Calculated properties

gaseous MoO2(Me-amd)2, name: bis(N,N'-dimethylacetamidinato)dioxomolybdenum
functional: binary-encounter-Bethe (BEB) theory on G0W0 levels//ωB97X-D3(BJ)
remark: not checked against measurements
peak electron-impact TICS: 40.0 Å²
E(σ_max) for electron-impact ionization: 77 eV